Calculated properties

reaction ScCp3* → ScCp2* + (Cp)* on Al/Sc-terminated Al3Sc(111) precovered with 6.9 H per nm², 2.03 nm² cell | harmonic transition-state theory on rev-vdW-DF2 (remark: this method missed its lab check on clean surfaces' barriers; the surface itself rearranges; the search may have missed a lower arrangement of the layer; any barrier to entering the layer is left out; only an estimate, as no saddle converged; may be too fast, as any rise to the separated fragments isn't counted) | log10(reaction probability per collision from the gas) at 300 °C, site blocking by the layer ignored: 0.0
Ni(CH2CHCH2)2 adsorbed on Al/Ni-terminated NiAl(110) precovered with 12.8 Al per nm², 0.94 nm² cell | rev-vdW-DF2 (remark: the surface itself rearranges) | minimum adsorbate–surface Ni–Al distance: 2.36 angstrom | minimum adsorbate–surface C–Al distance: 2.08 angstrom | d_max(Ni-C) within the adsorbate: 2.32 angstrom | longest C–C bond in the adsorbed species: 1.45 angstrom
NbSi2 in P6222, Rh diffusion via vacancies, on Si's site, paired with a vacancy of Si | PBEsol on r²SCAN geometries (remark: the same calculation in r2SCAN missed its lab check) | Q at fixed vacancy concentration: 0.52 eV
thermal atomic layer deposition of Ru on Ru(10-11) from Ru(tmm)(CO)3 and H2, with the metal precursor dosed first, doses: 10 Pa for 2 s then 100 Pa for 10 s, with 5 s purges, tmm: trimethylenemethane | a mean-field microkinetic model on RPBE//rev-vdW-DF2 (worse than guessing on published processes) (remark: this model missed its lab check; the model has no sink for the precursor's carbon, so any that stays limits growth; no growth of Ru, with solid C favoured; that may be false, as this functional puts deposition too far uphill) | net growth per cycle (GPC) of Ru at 300 °C: 0.0077 atoms/nm²
4-cation-layer brookite TiO2(210) slab in vacuum, indexed on a 9.2 × 5.4 × 5.1 Å cell, with 4 HF taken up on each face per 73 Å² cell | r²SCAN+rVV10 (remark: not checked against measurements) | cation interlayer relaxation Δd_1,2 vs. bulk (counted from the surface inward, top and bottom averaged): 0.1 % | cation interlayer relaxation Δd_2,3 vs. bulk (counted from the surface inward, top and bottom averaged): 0.3 %
restructured fluorinated hexagonal La2O3(0001) bearing F, with 3.3 HF nm⁻² adsorbed, 1.20 nm² cell | r²SCAN+rVV10 (remark: a rebuilt layer, which a real surface needn't reach; from a provisional projection) | mean ICOHP in the unmodified structure for the back bonds to La that remain intact when surface O binds 1 added H and is lifted: -4.11 eV | post-modification average ICOHP of the intact back-bonds to La from a raised surface O coordinated to 1 added H: -2.73 eV
Zn_5 cluster on monolayer MoTe2, unreacted with the surface | r²SCAN+rVV10 (remark: this method missed its lab check) | energy of the non-flat (heaped or upright) geometry referenced to the flat-lying geometry: 0.16 eV
diffusion of the pair of substitutional Ru and a vacancy on Al sites along the Σ5 (310)[001] symmetric tilt grain boundary in CsCl-type IrAl | r2SCAN meta-GGA (remark: not checked against measurements; a path might leave an antisite behind; not relaxed in its magnetic state) | migration barrier along [1-30]: 4.93 eV | lowest-direction migration energy relative to bulk: -2.80 eV | migration barrier in the easiest direction minus the bulk's, plus the segregation energy: -3.72 eV
InGaZnO4 in P2/m, W on Ga's site, Ga and Zn ordered in rows, charge +1, spin 1, about Cs symmetry, nucleus: In with 6 O at 2.14 to 2.23 Å, 3.69 Å from the atom with the most spin, mean of 2 alike | DD-PBE0 on HSE06 geometries | indium-115 quadrupole coupling constant eQV_zz/h: 153 MHz | ∫(ρ↑ − ρ↓) dV over the atom's Voronoi cell: 0.007 electrons
bixbyite In2O3 in Ia-3, Ga on In's site next to a vacancy of In, on the In site with 6 O neighbours at a mean 2.19 Å and the In site with 6 O neighbours at a mean 2.19 Å, net spin 3 μB at charge +2 and 2 μB at charge +1 | DD-r²SCAN + one-dimensional multiphonon theory with HSE06 coupling (remark: the same atoms are lower as another defect; from an extrapolated curve; other routes probably dominate; such values missed their lab check badly, and real capture can be far faster) | direct multiphonon electron capture cross-section at 300 K, charge state +2: 2.4e-18 cm²
α-AlF3(01-12) at its fivefold site, reaction Al(tfac)3* → Al vacancy + Al(tfac)3(g) (tfac = trifluoroacetylacetonate) at a top Al atom (originally bonded to 5 F), 1.92 nm² cell | rev-vdW-DF2//r²SCAN+rVV10 (remark: not checked against measurements; a state may be metastable; crowded by its periodic images) | energy cost of releasing the etch product from the surface into the gas phase: 2.72 eV
Si(100)-(2×1), with one Br on each dimer atom, C atom (in C2H6In; bonded to 3 H and In; one of 2 alike) of reacted InMe3 (split into C2H6BrIn (with Br from the slab, with no bond to the surface) and CH3 (on Si)), coverage 0.85 per nm² | PBEsol ΔSCF on r²SCAN+rVV10 geometries (remark: not checked against measurements; other products may be lower) | C 1s binding energy shift with respect to C bound to 3 H and one In in gaseous trimethylindium: -0.86 eV